First-principles data

[DFT-r2SCAN] Sc4SbAsTe2 (space group P2/m): reflectance (450 nm) = 33 %, reflectance (550 nm) = 34 %, reflectance (633 nm) = 33 %, reflectance (650 nm) = 33 %
[DFT-r2SCAN] Mo₃Al₂GeSi₃ (space group C2): reflectance (450 nm) = 48 %, reflectance (550 nm) = 47 %, reflectance (633 nm) = 47 %, reflectance (650 nm) = 47 %
[DFT-r2SCAN] ScFe2Ga (space group Pmma): reflectance (450 nm) = 51 %, reflectance (550 nm) = 53 %, reflectance (633 nm) = 55 %, reflectance (650 nm) = 56 %
[DFT-r2SCAN] Ca₆PtAu₅ (space group Cmmm): reflectance (450 nm) = 47 %, reflectance (550 nm) = 57 %, reflectance (633 nm) = 46 %, reflectance (650 nm) = 47 %